First-principles data

compound	space group	system	method	remark	top optical phonon [cm⁻¹]
ordered Sn$_{0.125}$Ge$_{0.125}$Si$_{0.75}$	P$\bar{4}$2m, tetragonal	+2.25% strain along the [110] axis, no transverse cell relaxation	PET-OMat-S (machine-learned potential)	without LO-TO splitting	454
ordered InGa$_{0.5}$Al$_{0.5}$S$_{3}$	R3, rhombohedral	-	MACE-MPA-0 (machine-learned potential)	without LO-TO splitting	331
fluorite-type CoSi$_{2}$	-	biaxially strained by -0.5% in the (111) plane	r2SCAN	without LO-TO splitting	356
Nb$_{4}$ZrN$_{5}$	Immm, orthorhombic	-	PET-MAD-S 1.6 (machine-learned potential)	without LO-TO splitting	565
B19 TiPd	Pmma, orthorhombic	uniaxial [010] strain of +4.5%	LDA	without LO-TO splitting	251
InGaS3	R3c	-3% biaxial strain in the (0001) plane	PBEsol	without LO-TO splitting	367
CaCuCl$_{4}$	-	atomically thin sheet	PBEsol	without LO-TO splitting	286
CrSeO$_{6}$	P4mm, tetragonal	-	PET-OMat-S (machine-learned potential)	without LO-TO splitting	1019
Ac2ZnSn	Fm-3m	-	r2SCAN	without LO-TO splitting	110
InGa$_{4}$AlN$_{6}$	P3m1, trigonal	-	MACE-MPA-0 (machine-learned potential)	without LO-TO splitting	719
ordered Sn$_{0.5}$Ge$_{0.5}$	P6$_{3}$mc, hexagonal	uniaxial [0001] strain of -1.2%	MACE-MPA-0 (machine-learned potential)	without LO-TO splitting	191
V6PtSi	Pm-3	-2.25% biaxial strain in the (001) plane, other dimensions held	PBE	without LO-TO splitting	357